| compound | space group | case | functional | computed VBM–CBM gap [eV] |
|---|---|---|---|---|
| TaCrC | P3m1 | +0.75% biaxial strain in the (11-20) plane | optB88-vdW | 0.00 |